DFT results

## Pt3Au2Cu4 in C2/m
r2SCAN results
a: 8.296 Å
b: 3.928 Å
lattice parameter c: 8.081 Å
mass per unit volume: 16.05 g/cm^3
average nearest-neighbor distance ⟨d_NN⟩: 2.637 Å
lattice parameter β (conventional cell): 104.3 °

## ordered Hf0.5Ti0.5Zn in Fm-3m
HSE06 results
DOS within ~0.4 eV of E_F: 0.352 states/eV per atom

## NbMoSi2C4 in P3m1, Ta replacing Mo (Ta_Mo), 1 in 4
MS-PBEl results
remark: doubtful: it includes the strain energy of another functional's geometry
substitution energy: -1.13 eV

## 1T-SnSe2, Ge replacing Se (Ge_Se), 1 in 18
PET-OMAD-S (machine-learned potential) results
remark: doubtful: it includes the strain energy of another functional's geometry
substitution energy: 1.77 eV

## V in Im-3m, W on a lattice site (W_V), 1 in 32
PBEsol results
substitution energy: -0.17 eV

## NbMo6 in R-3m, (0001) surface, 19.1 Å film
r2SCAN results
vacuum work function: 4.02 eV

## TiMnCoGe in F-43m
r2SCAN+rVV10 results
cell volume per atom: 11.9 Å^3/atom

## HoH2O2Cl in P21/m
HLE17 results
net spin moment: 0.67 μB per atom